Calculated properties

At the PBEsol + spin-orbit coupling level, pyrite-type PtBi2 (space group Pa-3) shows a resistivity rise at 300 K of 0.34 % per K, a resistivity at 77 K of 8.0 μΩ cm, a resistivity of 8nm wire along best of three axes at 300 K of 110 μΩ cm, a current weighted mean free path at 300 K of 16 nm, a Drude lifetime at 300 K of 29 fs and an electronic thermal conductivity by Wiedemann Franz at 300 K of 20 W/(m K). At the r²SCAN level, C14 Laves phase ThTc2 shows a resistivity rise at 300 K of 0.35 % per K, a resistivity at 77 K of 12 μΩ cm, a resistivity of 8nm wire along best of three axes at 300 K of 59 μΩ cm, a current weighted mean free path at 300 K of 2.4 nm, a Drude lifetime at 300 K of 5.6 fs and an electronic thermal conductivity by Wiedemann Franz at 300 K of 12 W/(m K). According to PBEsol + spin-orbit coupling, tetragonal Sr2PdPt3Al4 (space group P-4m2) has a resistivity rise at 300 K of 0.36 % per K, a resistivity at 77 K of 5.5 μΩ cm, a resistivity of 8nm wire along best of three axes at 300 K of 36 μΩ cm, a current weighted mean free path at 300 K of 6.2 nm, a Drude lifetime at 300 K of 10 fs and an electronic thermal conductivity by Wiedemann Franz at 300 K of 26 W/(m K). According to r²SCAN, Ta2AlC MAX phase (space group P6_3/mmc) has a resistivity rise at 300 K of 0.41 % per K, a resistivity at 77 K of 1.7 μΩ cm, a resistivity of 8nm wire along best of three axes at 300 K of 18 μΩ cm, a current weighted mean free path at 300 K of 11 nm, a Drude lifetime at 300 K of 15 fs and an electronic thermal conductivity by Wiedemann Franz at 300 K of 55 W/(m K).